Simulation summary

Cu2CdTiTe4 (P-42m)
functional: hybrid DFT (HSE06)
calculated band gap: 1.96 eV

Tc3Ge7 (Cmcm), spin polarisation off
functional: DFT (r2SCAN)
calculated band gap: 0.00 eV

AgSb2Se3Cl (P2_1/m)
functional: HSE06 with spin-orbit coupling
Eg,dir − Eg (HSE06+SOC): 0.15 eV
HSE06 energy gap without minus with spin-orbit interaction: 0.08 eV

NaLi4Sb4 (Immm)
functional: r²SCAN+rVV10
net magnetization: 0.00 μB per atom